Simulation summary

Compound  Symmetry  System  Functional  Remark  Surface energy [J m⁻²]
(110) cubic cadmium(II) telluride surface  F4̄3m  6.9 Å thick layer  PET-OMat-S (machine-learned potential)  -  0.21
(110) L10 iron platinum surface  P4/mmm  9.5 Å thick layer  WC  doubtful: it includes the strain energy of another functional's geometry  2.66